Simulation summary

We ran r2SCAN meta-GGA on Co1 La3 [Pnma, No. 62] and found that its elongation of the equilibrium morphology is 1.14, its flatness of the equilibrium crystal shape is 1.024, its surface area fraction of the dominant form on the equilibrium crystal shape is 32 %, its average surface energy of the equilibrium crystal shape is 0.75 J/m^2, its ΔE$_{f}$ (5 nm particle) is 0.151 eV per atom and its particle sphericity from the Wulff construction is 0.96.
We ran r2SCAN+rVV10 on Zr2AuSb3 [P-4m2] and found that its elongation of the equilibrium morphology is 1, its flatness of the equilibrium crystal shape is 1.16, its surface area fraction of the dominant form on the equilibrium crystal shape is 48 %, its average surface energy of the equilibrium crystal shape is 1.13 J/m^2, its ΔE$_{f}$ (5 nm particle) is -0.424 eV per atom and its particle sphericity from the Wulff construction is 0.92.
When scheelite-type BaMoO$_{4}$ is calculated with r2SCAN meta-GGA, the elongation of the equilibrium morphology is 1, the flatness of the equilibrium crystal shape is 1.18, the surface area fraction of the dominant form on the equilibrium crystal shape is 46 %, the average surface energy of the equilibrium crystal shape is 0.50 J/m^2, the ΔE$_{f}$ (5 nm particle) is -2.693 eV per atom and the particle sphericity from the Wulff construction is 0.93.
We ran r2SCAN+rVV10 on As4 Mg1 Sn2 Zn1 [I$\bar{4}$, No. 82] and found that its elongation of the equilibrium morphology is 1.04, its flatness of the equilibrium crystal shape is 1, its surface area fraction of the dominant form on the equilibrium crystal shape is 32 %, its average surface energy of the equilibrium crystal shape is 0.82 J/m^2, its ΔE$_{f}$ (5 nm particle) is -0.151 eV per atom and its particle sphericity from the Wulff construction is 0.96.
When Ge1 Mn1 Te3 [R$\bar{3}$, No. 148] is calculated with r2SCAN+rVV10, the elongation of the equilibrium morphology is 1, the flatness of the equilibrium crystal shape is 2.58, the surface area fraction of the dominant form on the equilibrium crystal shape is 48 %, the average surface energy of the equilibrium crystal shape is 0.325 J/m^2, the ΔE$_{f}$ (5 nm particle) is -0.182 eV per atom and the particle sphericity from the Wulff construction is 0.81.
We ran r2SCAN+rVV10 on Ge2AsTe3 [Immm] (remark: with most of the surface rearranged) and found that its elongation of the equilibrium morphology is 1.05, its flatness of the equilibrium crystal shape is 1.396, its surface area fraction of the dominant form on the equilibrium crystal shape is 75 %, its average surface energy of the equilibrium crystal shape is 0.17 J/m^2, its ΔE$_{f}$ (5 nm particle) is 0.097 eV per atom and its particle sphericity from the Wulff construction is 0.86.
We ran r2SCAN+rVV10 on L21 Pd$_{2}$TiIn and found that its elongation of the equilibrium morphology is 1, its flatness of the equilibrium crystal shape is 1, its average surface energy of the equilibrium crystal shape is 1.749 J/m^2, its ΔE$_{f}$ (5 nm particle) is -0.406 eV per atom and its particle sphericity from the Wulff construction is 0.95.
When Ge2As2Te5 [P-3m1] is calculated with r2SCAN+rVV10, the elongation of the equilibrium morphology is 1, the flatness of the equilibrium crystal shape is 1.87, the surface area fraction of the dominant form on the equilibrium crystal shape is 47 %, the average surface energy of the equilibrium crystal shape is 0.27 J/m^2, the ΔE$_{f}$ (5 nm particle) is 0.060 eV per atom and the particle sphericity from the Wulff construction is 0.85.